At the optB88-vdW level, a neutral selenium-site vacancy (next to 3 Hf) in HfS2Se2Ta [#156] (24-atom supercell, referenced to the pure elements) (remark: doubtful: it includes the strain energy of another functional's geometry) shows a formation energy E_f of 3.6 eV.
According to GGA-PBEsol, AgCsKSb [#40] has a conduction-band effective mass of 0.63 m_0.
At the HSE level, a neutral Se interstitial in BeZnSe2 [Cm] (32-atom cell, from the pure elements) (remark: doubtful: it includes the strain energy of another functional's geometry) shows a formation energy E_f of 2.6 eV.
At the r2SCAN+SOC level, a neutral rhodium-on-germanium antisite (site 3 of 3) in Ge4PdRh3Sr2 [#115] (30-atom supercell, referenced to the pure elements) (remark: doubtful: it includes the strain energy of another functional's geometry) shows a formation energy E_f of 1.8 eV.
According to PBEsol+D3(BJ)-ATM, a (110) film of La3Ag2Zn (about 11 Å thick ({110} on the underlying cubic axes), with Y for the outermost La) has a WF of 3.3 eV.
At the r²SCAN level, Sn substituting for P in MgZnSi2P4 [I-4] (1 in 16) shows a substitutional energy of 2.5 eV.
According to r²SCAN, a neutral yttrium-on-scandium antisite (site 1 of 2) in AlN7Sc4Y2 [#166] (cell size N_atoms = 42) has an average outward relaxation of the first-neighbor shell around the defect of 0.071 Å and a greatest distance moved by any host atom of 0.074 Å.
At the PBEsol+D3 level, a strontium dopant on a potassium site in I3K2Rb [#71] (1-in-10 replacement) (remark: doubtful: it includes the strain energy of another functional's geometry) shows a substitutional energy of 1.1 eV.
According to r²SCAN, La4S2SbSe [#47] has an a of 4.339 Å, a unit-cell edge length b of 6.140 Å, a c-axis length of 8.653 Å, a theoretical density of 5.909 g/cm3, an average nearest-neighbor distance ⟨d_NN⟩ of 3.034 Å and an average distance from Se to its 6 nearest neighbors of 3.026 Å.
According to SevenNet-0 (machine-learned potential), a tellurium dopant on a sulfur site in BiGaO2S [#99] (1-in-6 replacement) has a substitutional energy of 1.6 eV.
At the vdW-DF2 level, CI2Y2 [#166] shows a harmonic average of the effective mass of holes over crystal directions of 0.461 m_0.
According to GGA-PBEsol, the (001) surface of Ni2HfSi [Pmma] (12.1 Å film) has a WF of 4.1 eV.